diamond (space group Fd-3m) doped with 1.56 at.% substitutional tellurium on carbon sites (2.8×10²¹ atoms/cm³), neutral impurities periodically arranged on sites of 3m symmetry, undoped crystal's r2SCAN cell dimensions, no spin-orbit interaction; HSE06 on r2SCAN geometries (remark: not checked against measurements; another form is close in energy, and other methods may prefer it); calculated mean energy of the Te p in-gap level relative to the valence band maximum: 4.09 eV; calculated Te-p impurity band bottom relative to EV: 3.87 eV; calculated maximum energy of the Te p level in the gap above the VBM: 4.25 eV; occupation of the Te p level between the VBM and CBM: 100 %; Te share of the in-gap Te p level: 37 %